| crystal | case | theory | remark | result |
|---|---|---|---|---|
| 2×2 In adatom structure of clean InN(0001) | reaction HCl(g) → Cl* + H* (dissociative adsorption; Cl goes to the In adatom and H to the In rest atom) at an adatom and the nearest rest atom (bare In and bare In), A = 1.30 nm² per surface cell | r2SCAN+rVV10 | - | ΔE_ZPE of the TS with respect to the separated reactants -0.04 eV |
| a single Mn adatom at a close-packed step of Ta(110) | - | r2SCAN+rVV10 | functionals disagree on its spin; the slab's magnetism may be an artefact | step attachment energy at the ascending step edge, relative to the terrace (negative if bound to the step) -0.596 eV |